Calculated properties

crystal & symmetry & case & method & remark & result \\
\hline
Al6PAs5 & C222 & neutral P-on-Al antisite (next to 3 As and 1 P), 48-atom cell & hybrid DFT (HSE06) & - & mean radial shift ⟨Δr⟩ of the defect's first neighbours (negative if inward) 0.055 Å; maximum atomic displacement in the host lattice 0.142 Å \\
Y2Ag2Te3Se & P-3m1 & - & hybrid DFT (HSE06) & - & formation energy per atom -1.2 eV/atom \\
ZrTa2SiC4 & P3m1 & (11-20) surface, 6.7 Å film & HISS+SOC & doubtful: this k-mesh is coarse for a metal & E_vac − E_CBM 3.3 eV \\
Pd2In & Pnma & platinum-on-palladium substitution (Pt_Pd) (site 1 of 2), 1 in 16 & SevenNet-0 (machine-learned potential) & - & substitution energy E_sub 0.1 eV \\
W5Mo7 & P2/m & neutral Mo vacancy (site 2 of 4), 24-atom cell & DFT (r2SCAN) & - & mean radial shift ⟨Δr⟩ of the defect's first neighbours (negative if inward) -0.018 Å; maximum atomic displacement in the host lattice 0.039 Å \\
La2ScTe2S2 & I4/mmm & (100) surface, 7.2 Å film & DFT (r2SCAN) & - & surface energy 0.6 J m-2 \\
Cd3Hg2Se2Te3 & Cm & - & TPSSh & - & calculated largest energy gap near the Fermi level 0.679 eV; calculated E_LUMO − E_HOMO 0.679 eV \\
Os4SiGe3 & R3 & - & DFT (PBEsol) & - & onset energy of strong light absorption (abs. coeff. 10/μm) 0.864 eV; reflectivity at 589 nm 50.04 %; refractive index at 589 nm 4.685; optical constant k at λ = 589 nm 2.278; refractive index at 193 nm 2.862; optical constant k at λ = 193 nm 2.987 \\
HfAu5Zn4 & P4/mmm & (110) surface, 8.8 Å film & DFT (PBEsol) & - & electron work function 4.7 eV \\
Cs2MgBr2Cl2 & I4/mmm & - & hybrid DFT (HSE06) & - & shear modulus (VRH average) 8.03 GPa; aggregate Young's modulus Y (VRH) 20.74 GPa; second-order elastic constant C11 32.26 GPa; second-order elastic constant C12 13.97 GPa; second-order elastic constant C13 8.12 GPa; second-order elastic constant C33 26.56 GPa \\
Fr2MgF4 & I4/mmm & (100) surface, 4.2 Å film & hybrid DFT (HSE06) & - & E_vac − E_VBM 7.5 eV \\
ScTl2SbTe4 & P2/m & - & DFT (r2SCAN) & - & cell length a 7.601 Å; b-axis lattice constant 4.358 Å; length of lattice vector c 8.397 Å \\
LaRhPdGa2 & I-4m2 & germanium-on-gallium substitution (Ge_Ga), 1 in 10 & r2SCAN+SOC & doubtful: it includes the strain energy of another functional's geometry & substitution energy E_sub -0.1 eV \\
CaPtGe & Imm2 & (100) surface, 10.8 Å film & SCAN+rVV10 & doubtful: it includes the strain energy of another functional's geometry & surface energy 1.4 J m-2 \\
In5Sn & R32 & neutral vacancy on the indium sublattice (V_In) (next to 10 In and 2 Sn), 24-atom cell, Sn-rich & OFR2 & doubtful: it includes the strain energy of another functional's geometry & formation enthalpy 0.3 eV \\
Ru2Pt2NiAl5 & P4/mmm & - & MACE-MPA-0 (machine-learned potential) & - & min. optical phonon freq. at Γ (imag. as negative) 56.60 cm^-1 \\
skutterudite LaPt4Ge12 & - & neutral interstitial carbon atom (C_i), 34-atom cell & hybrid DFT (HSE06) & - & density of states N(E) averaged over approximately EF ± 0.4 eV 0.321 states/eV per atom \\
Zr2NiZn3 & P63/mmc & - & DFT (r2SCAN) & - & density of states N(E) averaged over approximately EF ± 0.4 eV 0.786 states/eV per atom \\
Al4Ti3C6 & R-3m & - & r2SCAN+rVV10 & - & density of states N(E) averaged over approximately EF ± 0.4 eV 0.153 states/eV per atom \\
Sr2Cu6As5 & I4/mmm & neutral strontium interstitial (Sr_i), 26-atom cell & HSEsol & - & density of states N(E) averaged over approximately EF ± 0.4 eV 0.117 states/eV per atom \\
LaVN2 & P3121 & (10-10) surface, 16.0 Å film & hybrid DFT (HSE06) & doubtful & electron work function 2.9 eV \\
Ru2Co & P-6m2 & (11-20) surface, 7.9 Å film & DFT (r2SCAN) & - & surface energy 2.9 J m-2 \\
CuAgCdSiS2Te2 & C2 & - & DFT (PBEsol) & doubtful: the gap is so narrow that the bands may be inverted & average electron effective mass 0.12 mₑ \\
Zr2Pt2GaBi & I-42d & Si substituting for Ga, 1 in 4 & DFT (PBEsol) & - & substitution energy E_sub 0.6 eV \\
Sr2LaTe3 & P-3m1 & - & MVS & - & density of states N(E) averaged over approximately EF ± 0.2 eV 0.351 states/eV per atom \\
Cr5Rh & P4/mmm & (101) surface, 10.8 Å film & DFT (PBEsol) & doubtful & net magnetization 0.4 μB/atom \\
Nb4RhPt3 & P4/mmm & zirconium-on-niobium substitution (Zr_Nb) (next to 4 Nb and 8 Pt), 1 in 16 & hybrid DFT (HSE06) & - & density of states N(E) averaged over approximately EF ± 0.4 eV 0.517 states/eV per atom \\
AuIn & P63/mmc & (10-10) surface, 14.9 Å film & HISS+SOC & doubtful: it includes the strain energy of another functional's geometry & surface energy 0.7 J m-2 \\
CsRb4F5 & C2/m & neutral antisite cesium on the rubidium sublattice (Cs_Rb) (site 2 of 2), 30-atom cell & hybrid DFT (HSE06) & - & calculated largest energy gap near the Fermi level 7.395 eV; calculated E_LUMO − E_HOMO 7.395 eV \\
monoclinic Y2O3 & C2/m & cadmium-on-yttrium substitution (Cd_Y) (site 1 of 3), 1 in 18 & DFT (r2SCAN) & - & total spin moment ms of the cell 1 Bohr magnetons; highest spin magnetic moment among all atomic sites 0.228 Bohr magnetons \\
φ-AgIn2 & I4/mcm & Pt substituting for Ag, 1 in 8 & DFT (PBEsol) & - & substitution energy E_sub -1.1 eV \\
La3MoO6 & R-3 & neutral vacancy on the molybdenum sublattice (V_Mo) (site 1 of 2), 40-atom cell, from the pure elements & hybrid DFT (HSE06) & not the ground state; doubtful: two programs disagree under PBEsol & formation enthalpy 1.3 eV \\